With r2SCAN+rVV10, we obtain for LiYCd2Te4 (space group P-3m1, #164) a density of 5.43 g/cm3, an energy relative to the most stable decomposition products of 52 meV atom⁻¹ and a cohesion energy of 3.30 eV atom⁻¹.

With Boltzmann equation in r2SCAN, we obtain for LuV(BO3)2 (space group R-3) (temperature: 300) (remark: without scattering by spins) a BTE-calculated mean phonon thermal conductivity κph at 300 K using the r²SCAN functional of 9.64 W m-1 K-1, a lowest directional κL at 300 K (r2SCAN) of 8.70 W m-1 K-1 and a ratio of maximum to minimum directional lattice thermal conductivity at 300 K from the Boltzmann transport equation with the r2SCAN functional of 1.15.

Calculations on beryllium telluride (BeTe) (space group F-43m, #216) with an optimally tuned hybrid (PBE-based, with a spin-orbit correction) yield an offset of the lowest direct gap above the band gap, calculated with the optimally tuned hybrid of 1.80 eV.

Calculations on Ba3NTe (space group Pm-3m, #221) with r2SCAN+rVV10 yield a formation energy per atom of -1.11 eV atom⁻¹.

Calculations on Li2NiSn (space group F-43m, #216) with DFT-r2SCAN yield a B0 of 70 GPa.

Calculations on CaPd2As2 (space group I4/mmm, #139) with DFT-r2SCAN yield a mean atomic volume of 18.9 Å³/atom.

Calculations on Y9Sn4Se10 (space group C2/m, #12) with DFT-r2SCAN yield an energy width of the hyperbolic regime of 0.77 eV, a chroma C* of 5, a lightness L* of 59, a color coordinate a* of 0.00, a b* component in CIE L*a*b* color space of 5 and a minimum ħω_p over polarizations of 0.28 eV.

With DFT-r2SCAN, we obtain for the (201) surface of Nb12RhGe3 (space group Fm-3) a surface energy γ of 2.30 J/m².

With DFT-r2SCAN, we obtain for LiGaGeO4 (space group P4122) (temperature: 300) a lattice contribution to the thermal conductivity at 300 K, maximized over direction (Boltzmann equation, r2SCAN functional) of 13.59 W m-1 K-1, an isotropic average of the lattice thermal conductivity tensor at 300 K without isotopic disorder (phonon Boltzmann equation, r2SCAN meta-GGA) of 13.47 W m-1 K-1, a four-phonon contribution to the total scattering rate of heat-carrying phonons at 300 K (BTE, r2SCAN) of 3.0 %, a mean free path above which phonons carry half of the heat at 300 K (Boltzmann transport, r²SCAN) of 109.4 nm, a lattice thermal conductivity κa at 300 K from r2SCAN BTE calculations of 13.14 W m-1 K-1 and a phonon thermal conductivity along b at 300 K from r²SCAN Boltzmann transport calculations of 13.14 W m-1 K-1.

With DFT-r2SCAN, we obtain for CsAlTiO4 (space group F-43m, #216) a density of 3.25 g/cm3, an energy relative to the most stable decomposition products of 30 meV atom⁻¹ and a cohesion energy of 5.95 eV atom⁻¹.

Calculations on ScSbTe3 (space group Pnma) with r2SCAN+rVV10 yield a formation energy per atom of -0.76 eV atom⁻¹.

With r2SCAN+rVV10, we obtain for HfNb5 (space group P-3m1, #164) a density of 9.61 g/cm3, an energy relative to the most stable decomposition products of 40 meV atom⁻¹, a cohesion energy of 6.69 eV atom⁻¹ and a DOS(EF) of 1.44 per eV per atom.

Calculations on InBi3 (space group Pm-3m, #221) with r2SCAN+rVV10 yield an elastic shear modulus of 8 GPa and a Young's modulus E of 22 GPa.

Calculations on LiSi11B6 (space group P-1, #2) with time-dependent r2SCAN yield a main peak position of the TDDFT energy-loss function of 17.3 eV.

Calculations on TiGe (space group Cmcm, #63) with DFT-r2SCAN yield a formation energy per atom of -0.62 eV atom⁻¹.

With r2SCAN+rVV10 with independent particles and HSE06's gap, we obtain for Cd17Ge2Te17 (space group Pmm2, #25) (gap: HSE06, wavelength: 589, thickness: 500) a polarization anisotropy of the absorption onset of 0.27 eV, an α at λ = 589 nm of 6.37 per μm, a theoretical maximum solar cell efficiency for a film 500 nm thick of 26.4 % and an electronic contribution to the relative permittivity at the independent-particle level of 7.98.